First-principles data

transition-state theory on optB88-vdW//r2SCAN+rVV10 run on pristine Cu(111), reaction [C4H9S]* + Ru(tmm)(CO)3 → [C4H9S]Ru(tmm)(CO)2* + CO (Ru(tmm)(CO)3 = tricarbonyl(trimethylenemethane)ruthenium) at a full inhibitor layer of butanethiol (bound by BuSH → C4H9S* + ½ H2; 6.1 per nm²), less one molecule per cell,, surface cell area 1.48 nm², p = 10 Pa (remark: not checked against measurements; a higher saddle may lie on the way; from a constrained structure, not a true saddle; with estimated vibrations) finished: log10 of the net rate per site in s⁻¹ at 150 °C, for this reaction in the absence of competing ones = -27.5, log10 of the net rate per site in s⁻¹ at 250 °C, for this reaction in the absence of competing ones = -22.4, log10 of the net rate per site in s⁻¹ at 350 °C, for this reaction in the absence of competing ones = -19.0
transition-state theory on optB88-vdW//r2SCAN+rVV10 run on bare TiN(100), reaction Mo(CO)6 → Mo(CO)5* + CO* at a full inhibitor layer of bis(dimethylamino)dimethylsilane (bound by SiMe2(NMe2)2 → SiC4H12N* + C2H6N*; 1.1 per nm²), less one molecule per cell,, 1.78 nm² cell, gas at 10 Pa (remark: not checked against measurements; from a constrained structure, not a true saddle; its electronic state is in doubt; the product can fall back, so it assumes a further step that takes 1 s; with estimated vibrations) finished: log10 of the net rate per site in s⁻¹ at 150 °C, for this reaction in the absence of competing ones = 4.1, log10 of the net rate per site in s⁻¹ at 250 °C, for this reaction in the absence of competing ones = 3.6, log10 of the net rate per site in s⁻¹ at 350 °C, for this reaction in the absence of competing ones = 1.0
transition-state theory on rev-vdW-DF2//r2SCAN+rVV10 run on methylated amorphous SiO2 (a model of SiOCH), with 2.8 Si-CH3 and 1.4 OH per nm², carrying the product of O-H* + Mo(MeCp)(CO)2(NO) → O-Mo(CO)2(NO)* + MeCpH, reaction Mo(CO)2(NO)* + H2 → Mo(CO)(NO)(H2)* + CO, surface cell area 1.45 nm², p = 10 Pa (remark: not checked against measurements; a lower path may exist; one patch of a glass that a learned potential made; the slab may have a lower form) finished: log10 of the net rate per site in s⁻¹ at 150 °C, for this reaction in the absence of competing ones = -19.6, log10 of the net rate per site in s⁻¹ at 250 °C, for this reaction in the absence of competing ones = -15.2, log10 of the net rate per site in s⁻¹ at 350 °C, for this reaction in the absence of competing ones = -12.1, log10 of the net rate per site in s⁻¹ at 450 °C, for this reaction in the absence of competing ones = -9.9
transition-state theory on r2SCAN+rVV10 run on amorphous HfO2 with 6.7 OH per nm², reaction C2H6ClOSi* + H* → C2H7ClOSi at a full inhibitor layer of dichlorodimethylsilane (bound by SiMe2Cl2 + H* → SiC2H6Cl* + HCl; 3.3 per nm²), 1.19 nm² cell (remark: this method missed its lab check on layers' densities and losses; one patch of a glass that a learned potential made; the loss may only thin the layer; the saddle may be that of another motion) finished: log10 of the net rate per site in s⁻¹ at 150 °C, for this reaction in the absence of competing ones = 1.8, log10 of the net rate per site in s⁻¹ at 250 °C, for this reaction in the absence of competing ones = 5.2, log10 of the net rate per site in s⁻¹ at 350 °C, for this reaction in the absence of competing ones = 7.2, log10 of the net rate per site in s⁻¹ at 450 °C, for this reaction in the absence of competing ones = 8.3
transition-state theory on r2SCAN+rVV10 run on bare W(110), reaction Hf(NMe2)4 → Hf(NMe2)3* + NMe2* (Hf(NMe2)4 = tetrakis(dimethylamido)hafnium) at a full inhibitor layer of aniline (bound by aniline → C6H6N* + ½ H2; 2.7 per nm²), less one molecule per cell,, 1.48 nm² cell, gas at 10 Pa (remark: not checked against measurements; from a constrained structure, not a true saddle; the product can fall back, so it assumes a further step that takes 1 s; with estimated vibrations) finished: log10 of the net rate per site in s⁻¹ at 150 °C, for this reaction in the absence of competing ones = -15.4, log10 of the net rate per site in s⁻¹ at 250 °C, for this reaction in the absence of competing ones = -16.2, log10 of the net rate per site in s⁻¹ at 350 °C, for this reaction in the absence of competing ones = -16.8
transition-state theory on r2SCAN+rVV10 run on hydroxyl-covered wurtzite ZnO(0001) (bridging OH coverage 5.6 nm⁻²), reaction O-[C3H9Si]* + Ru(EtCp)2 → O-Ru(EtCp)* + [C3H9Si]EtCp (Ru(EtCp)2 = bis(ethylcyclopentadienyl)ruthenium) at a full inhibitor layer of (dimethylamino)trimethylsilane (bound by SiMe3(NMe2) + H* → SiC3H9* + C2H7N; 2.8 per nm²), surface cell area 1.44 nm², p = 10 Pa (remark: not checked against measurements; from a constrained structure, not a true saddle; the final products' energy is unknown; the polar slab has an unscreened field; with estimated vibrations) finished: log10 of the net rate per site in s⁻¹ at 150 °C, for this reaction in the absence of competing ones = -65.9, log10 of the net rate per site in s⁻¹ at 250 °C, for this reaction in the absence of competing ones = -53.5, log10 of the net rate per site in s⁻¹ at 350 °C, for this reaction in the absence of competing ones = -45.0
transition-state theory on optB88-vdW//r2SCAN+rVV10 run on pristine Mo(110), reaction MoF6 → MoF4* + F* + F* at a full inhibitor layer of (dimethylamino)trimethylsilane (bound by SiMe3(NMe2) → SiC5H14N* + ½ H2; 2.0 per nm²), surface cell area 1.54 nm², p = 10 Pa (remark: not checked against measurements; other bonds change too; the inhibitors move aside, over an unknown barrier; with estimated vibrations) finished: log10 of the net rate per site in s⁻¹ at 250 °C, for this reaction in the absence of competing ones = 4.2, log10 of the net rate per site in s⁻¹ at 400 °C, for this reaction in the absence of competing ones = 4.1, log10 of the net rate per site in s⁻¹ at 550 °C, for this reaction in the absence of competing ones = 4.1
transition-state theory on r2SCAN+rVV10 run on Ru(0001), with a quarter layer of O in hcp hollows (2×2), reaction Hf(OtBu)4 → Hf(OtBu)3* + OtBu* (Hf(OtBu)4 = tetrakis(tert-butoxo)hafnium), 1.76 nm² cell, gas at 10 Pa (remark: this method missed its lab check on sticking probabilities; includes a rearrangement of the surface; the product can fall back, so it assumes a further step that takes 1 s; the saddle covers only part of the step; the saddle may be that of another motion) finished: log10 of the net rate per site in s⁻¹ at 150 °C, for this reaction in the absence of competing ones = 4.1, log10 of the net rate per site in s⁻¹ at 250 °C, for this reaction in the absence of competing ones = 4.0, log10 of the net rate per site in s⁻¹ at 350 °C, for this reaction in the absence of competing ones = 4.0, log10 of the net rate per site in s⁻¹ at 450 °C, for this reaction in the absence of competing ones = 3.2
transition-state theory on HSE06-D3(BJ)//r2SCAN+rVV10 run on amorphous Si3N4 with 4.3 NH2 and 4.3 NH per nm², reaction N-H* + HfCp(NMe2)3 → N-Hf(C5H5)(NMe2)2* + HNMe2 (HfCp(NMe2)3 = (cyclopentadienyl)tris(dimethylamido)hafnium) at a full inhibitor layer of octylphosphonic acid (bound by OctPO3H2 + NH2* → PC8H18O3* + NH3; 4.3 per nm²), 1.16 nm² cell, gas at 10 Pa (remark: not checked against measurements; from a constrained structure, not a true saddle; its edge-sharing tetrahedra may be unusually reactive; one patch of a glass that a learned potential made; other bonds change too; the final products' energy is unknown; the slab has a lower form; with estimated vibrations) finished: log10 of the net rate per site in s⁻¹ at 150 °C, for this reaction in the absence of competing ones = -173.1, log10 of the net rate per site in s⁻¹ at 250 °C, for this reaction in the absence of competing ones = -140.9, log10 of the net rate per site in s⁻¹ at 350 °C, for this reaction in the absence of competing ones = -118.9
transition-state theory on rev-vdW-DF2//r2SCAN+rVV10 run on amorphous WO3 with 4.1 × 10¹⁴ OH/cm² (model of W native oxide), reaction O-H* + MoCl5 → O-MoCl4* + HCl at a full inhibitor layer of ethanol (bound by EtOH + OH* → C2H5O* + H2O; 3.4 per nm²), surface cell area 1.46 nm², p = 10 Pa (remark: not checked against measurements; a surface atom is drawn up, over an unknown barrier; from a constrained structure, not a true saddle; one patch of a glass that a learned potential made; the products lie above the transition state; with estimated vibrations) finished: log10 of the net rate per site in s⁻¹ at 250 °C, for this reaction in the absence of competing ones = 2.8, log10 of the net rate per site in s⁻¹ at 400 °C, for this reaction in the absence of competing ones = 2.5, log10 of the net rate per site in s⁻¹ at 550 °C, for this reaction in the absence of competing ones = 2.2
transition-state theory on r2SCAN+rVV10 run on amorphous MoO3 with 4.1 OH per nm² (a model of molybdenum's native oxide), reaction Ru(tmm)(CO)3 → Ru(tmm)(CO)2* + CO (Ru(tmm)(CO)3 = tricarbonyl(trimethylenemethane)ruthenium), 1.46 nm² cell, gas at 10 Pa (remark: this method missed its lab check on sticking probabilities; an approximate top, which may be no true saddle; its electronic state is in doubt; one patch of a glass that a learned potential made) finished: log10 of the net rate per site in s⁻¹ at 150 °C, for this reaction in the absence of competing ones = -9.8, log10 of the net rate per site in s⁻¹ at 250 °C, for this reaction in the absence of competing ones = -7.9, log10 of the net rate per site in s⁻¹ at 350 °C, for this reaction in the absence of competing ones = -6.5, log10 of the net rate per site in s⁻¹ at 450 °C, for this reaction in the absence of competing ones = -5.5